First-principles data

r2SCAN meta-GGA gives La2Pt4CuP3 [P-4m2] a Pt–P nearest-neighbor distance of 2.37 Å, a Pt–Cu nearest-neighbor distance of 2.46 Å and a La–Cu nearest-neighbor distance of 3.22 Å.

r2SCAN meta-GGA gives Mg3RuPd2Sn3 [P-62m] a Ru–Sn nearest-neighbor distance of 2.71 Å, a Pd–Sn nearest-neighbor distance of 2.75 Å and a Mg–Pd nearest-neighbor distance of 2.89 Å.

r2SCAN+rVV10 predicts that C18H38N4O7 [C2] has a C44 of 5.2 GPa, a C55 of 9.8 GPa, a C66 of 4.1 GPa, a C15 of -2.0 GPa, a C25 of -1.6 GPa and a C35 of -1.9 GPa.

r2SCAN shifted to the HSE06 gap predicts that Rb3Y3NpO8 [R-3m] has an energy at which direct absorption first reaches 1 per micrometre of 3.59 eV, a calculated absorption onset relative to the band gap of 0.35 eV, an energy at which direct absorption first reaches 10 per micrometre of 6.22 eV, a direct absorption coefficient at 589 nm of 0.00 per μm and an ideal PCE at 0.5 μm absorber thickness (direct transitions only) of 1.3 %.